Simulation summary

## Al2ZrN2 in R-3m, rhombohedral
HSE06+D3(BJ) results
volume per atom: 11 Å^3/atom

## TeSe2 in C2, monoclinic
r2SCAN+D3(BJ) results
E_f: 0.0 eV per atom

## Sr6Te2S3Se in C2, monoclinic
PET-OMAD-S (machine-learned potential) results
B0: 41 GPa

## HfPtO4 in I4_1md, tetragonal
mBJ results
directionally averaged hole effective mass (harmonic mean): 2.122 m_0